Calculated properties

We ran HSE06+D3 on Bi2GeS4 (R-3m, no. 166) and found that its volume per atom is 23 Å³ per atom.